compound & case & method & remark & log10(k1/s⁻¹), forward step, T = 200 °C & log10(k1/s⁻¹), forward step, T = 300 °C & log10(k1/s⁻¹), forward step, T = 400 °C \\
\hline
the reaction CHNH* → CH* + NH* on Al/Ni-terminated NiAl(110) precovered with 5.3 Al(CH3) per nm² & 0.94 nm² cell & harmonic transition-state theory on optB88-vdW//rev-vdW-DF2 & the same calculation in rev-vdW-DF2 missed its lab check on clean surfaces' barriers & 0.5 & 2.7 & 4.3 \\